Computed values

Ti8C5 in R-3m, -1% biaxial strain in the (11-20) plane by PBEsol => volume 11.9 Å³/atom